Simulation summary

crystal & space group & case & method & remark & result \\
\hline
Hg4TeSeS2 & I-42m & - & r²SCAN+rVV10 & - & net magnetic moment μ 0.00 μ_B/atom \\
Ni5Be4Si2 (011) surface & Immm, orthorhombic & no spin & DFT-LDA & - & surface energy 2.42 J/m2 \\
ScHf6Zr3N12 & P2/m, monoclinic & - & DFT-LDA & - & rigidity modulus 144 GPa; Young's modulus 359 GPa \\
Cu3TaTeSe3 & R3m, rhombohedral & - & HSEsol & - & atomic volume 23.3 Å³ per atom \\
CsNi2GeO3(AsO4) & R-3 & - & r²SCAN+U+rVV10 & - & density ρ 5.28 g/cm3 \\
V2W8Mo2O35 (001) surface & C2, monoclinic & - & r²SCAN+rVV10 & - & χ (semilocal DFT) 7.07 eV; depth of the valence band maximum below the vacuum level in semilocal DFT 9.17 eV \\
Cs2Mg2(NH2)Br5 & Amm2 & - & r²SCAN+rVV10 & - & rigidity modulus 8 GPa; Young's modulus 20 GPa \\
CaNiRuB2 (001) surface & I-4m2, tetragonal & - & r2SCAN meta-GGA & - & DFT-r2SCAN adsorption energy of atomic hydrogen -0.62 eV; ΔE_CH3* (r2SCAN) 0.07 eV; ΔE(H*) − ΔE(CH3*) computed with r2SCAN -0.69 eV \\
W3TeS5 & Pm, monoclinic & - & an optimally tuned hybrid with spin-orbit coupling & - & calculated electronic band gap 1.19 eV \\
Sr7ZnMn16F48 & P31m, trigonal & - & r2SCAN meta-GGA & the magnetic order is undecided & largest atomic magnetic moment 4.25 μ_B; net magnetization 0.43 T; ferromagnetic stabilization energy relative to the lowest competing magnetic order 0.0 meV per magnetic atom \\
strontium indium sulfide & Fddd, orthorhombic & - & r²SCAN+rVV10 & - & net magnetic moment μ 0.00 μ_B/atom \\
sodium niobate & P-1, triclinic & - & r2SCAN meta-GGA & - & rigidity modulus 20 GPa; Young's modulus 49 GPa \\